Q: What does r2SCAN+D3(BJ)-ATM give for In4 Se4 Sn1 [#205]?
A: The directionally averaged hole effective mass (harmonic mean) is 0.371 m_0.